crystal	space group	case	functional	remark	result
monoclinic HfO2(001)/amorphous SiO2 stack	-	O atom (bonded to 4 Hf at 2.08 to 2.29 Å; 2.5 Å from the defect's centre; 2.5 Å into the monoclinic HfO2 from the interface) at an O vacancy (charge 0; 3.4 Å into the monoclinic HfO2 from the interface) in a stack	HSE06 ΔSCF	atoms' shifts narrowly missed their lab check; one small model of the interface	O 1s core-electron binding energy (CEBE) minus its mean inside the monoclinic HfO2 without the defect 0.56 eV
amorphous In-Zn-O with In:Zn = 5:1	-	O atom (neighbours In at 2.12 Å (which has 5 O), In at 2.19 Å (4 O), In at 2.33 Å (5 O), Zn at 2.37 Å (4 O); 2.43 Å from the defect) at an O vacancy (charge +2; the missing O was bonded to 3 In; nearest metals In at 2.3 Å, In at 2.5 Å, In at 2.8 Å, In at 3.2 Å and In at 3.2 Å)	LAK ΔSCF on r²SCAN geometries	not checked against measurements; a learned potential made the glass; without the cell's charged background, about 0.2 eV higher per unit of positive charge	O 1s BE shift vs. mean O BE of the defect-free film 1.10 eV
amorphous In-Ga-O with In:Ga = 1:5	-	O atom (neighbours Ga at 1.80 Å (which has 6 O), Ga at 1.82 Å (4 O)), defect-free, melt-quenched sample 5	HSE06 ΔSCF on r²SCAN geometries	not checked against measurements; a learned potential made the glass	O 1s BE shift vs. mean O BE of the defect-free film -0.73 eV
rutile titania	-	point defect Au_{Ti}, charge -3, atom: O with 2 Ti at 1.86 Å and 1 Au at 2.09 Å, 2.1 Å from the defect	r²SCAN ΔSCF	such values missed their lab check	ΔE_B(O 1s) relative to the perfect crystal 0.31 eV; initial-state component of the oxygen 1s XPS chemical shift, referenced to the defect-free host 0.38 eV; final-state contribution to the O 1s core-level shift relative to the perfect crystal -0.07 eV
amorphous Al2O3/amorphous SiO2 heterostructure	-	O atom (bonded to 3 Al at 1.72 to 1.91 Å; 2.6 Å from the defect's centre; 5.3 Å into the amorphous Al2O3 from the interface) at an O vacancy (charge +2; 5.2 Å into the amorphous Al2O3 from the interface) in a stack	r²SCAN ΔSCF on HSE06 geometries	atoms' shifts narrowly missed their lab check; one small model of the interface; includes a wider rearrangement of the stack	O 1s chemical shift from the average binding energy in the bulk-like region of the amorphous Al2O3 in the absence of the defect 0.62 eV
amorphous Ga2O3	-	O atom (neighbours Ga at 1.83 Å (which has 4 O), Ga at 1.88 Å (4 O), Ga at 2.02 Å (4 O); H at 2.23 Å; 2.1 Å from the defect) at an O vacancy holding one H (charge +1; as H on metal; the missing O was bonded to 3 Ga; nearest metals Ga at 1.7 Å, Ga at 1.9 Å, Ga at 2.3 Å, Ga at 3.0 Å and Ga at 3.7 Å)	r²SCAN ΔSCF	not checked against measurements; a learned potential made the glass; without the cell's charged background, about 0.2 eV higher per unit of positive charge	O 1s BE shift vs. mean O BE of the defect-free film 0.17 eV
amorphous In-Ga-Zn oxide (In:Ga:Zn = 1:3:6)	-	O atom (neighbours Ga at 1.79 Å (which has 4 O), Zn at 1.91 Å (4 O), Zn at 1.94 Å (4 O)), defect-free, quenched sample 6	HSE06 ΔSCF on r²SCAN geometries	not checked against measurements; a learned potential made the glass	O 1s BE shift vs. mean O BE of the defect-free film 0.10 eV
hydroxylated α-cristobalite SiO2(101) (single silanols, 4.9 OH/nm²)	-	O atom (in C3H9O4Si; bonded to C and Si; accepting an H bond from O) of the adsorbed product of the step O-SiMe2(OMe)* + O3 → O-SiMe(OMe)(OOOMe)* (earlier: SiMe2(OMe)2 binds at O-H and loses OMe as MeOH), adsorbate coverage of 0.61 per nm²	PBEsol ΔSCF on r²SCAN+rVV10 geometries	not checked against measurements; the product may have lower forms	core-level O 1s binding-energy shift (relative to O bonded to C and Si in gaseous SiMe2(OMe)2) 0.81 eV
monoclinic HfO2(010) between TiN(001) electrodes	-	O atom (bonded to 3 Hf at 2.02 to 2.13 Å; 2.7 Å from the defect's centre; 4.5 Å into the monoclinic HfO2(010) from the electrode's outer plane) at interstitial C (2.1 Å into the monoclinic HfO2(010) from the electrode's outer plane) in a stack	PBEsol ΔSCF on r²SCAN geometries	atoms' shifts narrowly missed their lab check; one small model of the interface; the stack has a lower, rebuilt form; includes a wider rearrangement of the stack; atoms move off their sites	XPS binding-energy shift of O 1s from the same atom's defect-free value -1.07 eV; initial-state contribution to the O 1s core-level shift relative to the same atom without the defect -1.39 eV; final-state term of ΔE_B(O 1s) relative to the same atom in the defect-free model 0.32 eV
GaN(0001) with an overlayer of Al2O3	-	O atom (bonded to 3 Al at 1.73 to 1.90 Å; 4.3 Å from the defect's centre; 2.9 Å into the amorphous Al2O3 from the interface at the Ga face (0001) of GaN) at interstitial H (charge -1; 3.3 Å into the amorphous Al2O3 from the interface at the Ga face (0001) of GaN) in a stack	HSE06 ΔSCF	atoms' shifts narrowly missed their lab check; one small model of the interface; the glass has partly ordered; includes a wider rearrangement of the stack	O 1s chemical shift from the average binding energy in the bulk-like region of the amorphous Al2O3 in the absence of the defect -0.73 eV
clean Rh(111) surface	-	O atom (in CO; bonded to C; O-C 1.18 Å) of reacted Cr(CO)6 (split into C4CrO4 (on Rh) and 2 × CO (on Rh)), adsorbate coverage of 1.01 per nm²	PBEsol ΔSCF on r²SCAN+rVV10 geometries	not checked against measurements; other products may be lower	BE(O 1s) + Φ(adsorbate-free surface) − BE(O 1s, O bonded to C in Cr(CO)6 gas) -4.15 eV
monoclinic hafnium dioxide	P2_1/c	(Sc_{Hf} + Ti_{Hf}) complex, charge -1, atom: O with 1 Ti at 1.83 Å, 1 Sc at 2.15 Å and 1 Hf at 2.16 Å, 1.8 Å from the defect	HSE06 ΔSCF on r²SCAN geometries	such values missed their lab check	O 1s XPS chemical shift vs. the equivalent site in the defect-free crystal -0.23 eV; O 1s BE shift referenced to the mean over O sites in the pristine host -0.49 eV
amorphous Ga-Zn-O with Ga:Zn = 1:1	-	O atom (of a hydroxyl; neighbours Zn at 1.96 Å (which has 4 O), Zn at 2.01 Å (4 O), Zn at 2.09 Å (4 O); H at 0.974 Å; 0.97 Å from the defect) at an O vacancy holding two H (charge +2; as one H on metal and a hydroxyl; the missing O was bonded to 2 Ga and 1 Zn; nearest metals Ga at 1.8 Å, Zn at 2.2 Å, Ga at 2.9 Å, Zn at 3.1 Å and Ga at 3.2 Å)	HSE06 ΔSCF on r²SCAN geometries	a learned potential made the glass; without the cell's charged background, about 0.2 eV higher per unit of positive charge	O 1s BE shift vs. mean O BE of the defect-free film 1.31 eV
amorphous mixed oxide of indium, gallium and zinc in the atomic proportions 1:2:1	-	O atom (neighbours Ga at 1.86 Å (which has 4 O), Ga at 1.88 Å (4 O), Zn at 1.90 Å (3 O); 2.85 Å from the defect) at an O vacancy (charge +2; the missing O was bonded to 1 In, 1 Ga and 2 Zn; nearest metals Ga at 2.5 Å, In at 2.6 Å, Zn at 2.6 Å, Zn at 3.4 Å and Ga at 3.5 Å)	HSE06 ΔSCF on r²SCAN geometries	not checked against measurements; a learned potential made the glass; without the cell's charged background, about 0.2 eV higher per unit of positive charge	O 1s BE shift vs. mean O BE of the defect-free film 1.06 eV
pristine hexagonal La2O3(0001)	-	O atom (bonded to Ru) of intact adsorbed RuO4, adsorbate coverage of 0.83 per nm²	r²SCAN ΔSCF on r²SCAN+rVV10 geometries	its lab check passed, but had no case like this; the substrate's O line converged slowly; a little less sure, as it converged slowly	O 1s relative binding energy (substrate line set to zero) 1.61 eV; final-state (screening) contribution to the O 1s binding energy shift from the substrate line -1.79 eV
monoclinic zirconium oxide	P2_1/c	(Nb_{Zr} + Si_{Zr}) complex, charge +1, atom: O with 1 Si at 1.69 Å and 3 Zr at 2.41 to 2.84 Å, 1.7 Å from the defect	PBEsol ΔSCF on r²SCAN geometries	such values missed their lab check	O 1s XPS chemical shift vs. the equivalent site in the defect-free crystal 0.50 eV; O 1s BE shift referenced to the mean over O sites in the pristine host 0.72 eV